DFT results

We ran PBE on InAlN2 (P3m1) (+2.4% shear strain between [1-100] and [0001]) and found that its mean electron effective mass is 0.12 electron masses. When Si2As2O (Cmc21) is calculated with PBE, the mean electron effective mass is 0.43 electron masses. When Sc2In2GaN5 (#160) (uniaxial [0001] strain of +3%, laterally clamped) is calculated with r²SCAN, the mean electron effective mass is 0.38 electron masses. We ran LAK on Cs2CdPbBr6 (Fm-3m) (+1% biaxial strain in the (001) plane) and found that its mean electron effective mass is 0.29 electron masses. When Y2Al3BN6 (#8) is calculated with LDA (remark: doubtful), the mean electron effective mass is 1.08 electron masses. We ran PBEsol on Cu2ZnHfSe4 (#121) (pressurized to 4 GPa) and found that its mean electron effective mass is 0.54 electron masses. When Ge5SiN8 (F-43m) (+3% biaxial strain in the (111) plane) is calculated with PBE, the mean electron effective mass is 0.28 electron masses. When LaYO3 (#164) (under biaxial strain of +3% in the (0001) plane) is calculated with PBEsol, the mean electron effective mass is 1.03 electron masses. When high quartz (SiO2) is calculated with PBE, the mean electron effective mass is 0.52 electron masses. When SiO2 (amorphous) is measured, the electron mass is 0.5 m_e (film, tunnelling effective mass, thermally grown thin oxide, Fowler-Nordheim tunnelling). We ran PW91 on In2Ga5AlN8 (P3m1) and found that its mean electron effective mass is 0.13 electron masses. We ran PBE on an atomically thin sheet of PtPdSe2S2 (biaxial in-plane strain ε = +1.6%) and found that its mean electron effective mass is 0.70 electron masses. When SnZnS2 (#187) (pressurized to 1.5 GPa) is calculated with GLLB-SC, the mean electron effective mass is 0.57 electron masses. We ran PBE on BaPbSn2O6 (#123) and found that its mean electron effective mass is 0.20 electron masses. When Cu2BiGaO4 (#164) is calculated with PBEsol, the mean electron effective mass is 0.50 electron masses. When 6H-SiC (P63mc) (+2% biaxial strain in the (0001) plane, other dimensions held) is calculated with PBEsol, the mean electron effective mass is 0.45 electron masses. Experimentally, unstrained SiC (6H, P63mc) has an electron mass of 0.69 m_e. We ran r2SCAN+D3(BJ) on HfTiS4 (P3m1) and found that its mean electron effective mass is 1.01 electron masses.